{"compound": "clean Co(0001)", "system": "surface Co atom (bonded to 9 Co, and to C of the adsorbate; level with the adsorbate-free surface's top heavy atom) beside reacted PhSH (split into C6H5S (on Co) and H (on Co)), 1.19 nm⁻² coverage", "method": "r²SCAN ΔSCF on r²SCAN+rVV10 geometries", "remark": "its lab check passed, but had no case like this; other products may be lower; about the mean of a spin-split line", "Co 2p3/2 binding energy shift relative to the substrate peak [eV]": -0.09, "Co 2p3/2 core-level shift excluding final-state screening, relative to the same line of the substrate [eV]": 0.04, "Co 2p3/2 XPS shift due to final-state effects, measured from the substrate's own peak [eV]": -0.13}
{"compound": "clean Si-Co-Si trilayer-terminated CoSi2(111)", "system": "surface Co atom (bonded to 7 Si, and to C of the adsorbate; 0.5 Å below the adsorbate-free surface's top heavy atom) beside intact adsorbed acetylacetone (enol), 0.91 nm⁻² coverage", "method": "r²SCAN ΔSCF on r²SCAN+rVV10 geometries", "remark": "its lab check passed, but had no case like this", "Co 2p3/2 binding energy shift relative to the substrate peak [eV]": 0.00, "Co 2p3/2 core-level shift excluding final-state screening, relative to the same line of the substrate [eV]": 0.06, "Co 2p3/2 XPS shift due to final-state effects, measured from the substrate's own peak [eV]": -0.06}